Calculated properties

Calculations on a neutral Se-on-S antisite (site 3 of 3) in Zn5S3SeTe (Cm) (30-atom cell) with PBE0@PBE yield a calculated widest band gap in the vicinity of the Fermi level of 1.839 eV and a calculated HOMO-LUMO energy gap ΔEHL of 1.839 eV.
With DFT (PBEsol), we obtain for a zinc dopant on a boron site in orthorhombic MoB4 (Immm, #71) (site fraction 1/20) a substitution energy E_sub of 2.12 eV.
Calculations on a neutral S-on-Al antisite in Al2CS (R-3m) (28-atom cell, from the pure elements) with DFT (PBEsol) yield a formation energy E_f of 3.26 eV.
Calculations on the (010) surface of TiPtSiGe (Pmc2_1, #26) (6.5 Å thick film) with r2SCAN meta-GGA (remark: doubtful: it includes the strain energy of another functional's geometry) yield a surface energy per unit area of 1.49 J m⁻².